Calculations on the band of the O-H stretch of hydrogen-bonded OH bonded to Hf and Si (one mode per cell) at the reacting site before the step O-HfI3* + H2S → O-HfI2(SH)* + HI (earlier: HfI4 binds at O-H and loses I as HI) on α-cristobalite SiO2(101) surface with 4.9 single silanol groups per nm² (supercell cross-section 1.6 nm²) with DFT-PBEsol (remark: not checked against measurements; rough, from few k-points) yield an I_IR per cell (in-plane, x + y) of 1000 km/mol.

Calculations on the band of the bend of CH bonded to two C and W (mixed with the bend of CH bonded to two C and three W; C-C stretch of CH bonded to two C and W; the higher in wavenumber of 2 such; one mode per cell) at the reacting site after the step RuCp2 → Ru(C5H5)* + C5H5* on clean (110) surface of tungsten (supercell cross-section 1.1 nm²) with DFT-PBEsol (remark: not checked against measurements; the product may have lower forms) yield a per-cell infrared absorption intensity for light polarized normal to the surface of 0.2 km/mol.